Computed values

According to r2SCAN, SnBeAsP (No. 9) has a mean electron effective mass of 0.35 electron masses.
At the r2SCAN level, AlNi16Y2 (No. 160) shows a volume of 12.3 Å³ per atom.
At the r2SCAN level, BiPd9Cr2 (No. 123) shows a net magnetic moment of 0.00 μB per atom.
At the r2SCAN level, Y6Si2AsS3 (No. 12) shows an electrons per atom (filled shells, Y 4d) of 2.0, an electrons per atom (filled shells, Si 3p) of 3.2, a band centre from the Fermi level (filled shells, Si 3p) of -1.67 eV, an electrons per atom (filled shells, As 4s) of 1.5, a band centre from the Fermi level (filled shells, As 4s) of -11.11 eV and an electrons per atom (filled shells, As 4p) of 3.9.
At the r²SCAN+rVV10 level, FeNaS2 (No. 12) shows an electron density of states mass of 8.7 m_e, an effective density of conduction states at 300 K of 6.4e+20 per cm³, a distance to the next conduction band of its spin of 0.04 eV, a hole mass of 2.0 m_e, a hole density of states mass of 5.1 m_e and an effective density of valence states at 300 K of 2.9e+20 per cm³.
According to r²SCAN+rVV10, Ca2BaP2 (No. 164) has a mean electron effective mass of 0.62 electron masses.
According to r²SCAN+rVV10, RhRb2Cl6 (No. 225) has a net magnetic moment of 0.11 μB per atom.
According to r2SCAN, Au2Pd9Fe (No. 123) has a sizes of spin moments (with spin-orbit coupling, Fe) of 3.60 μB.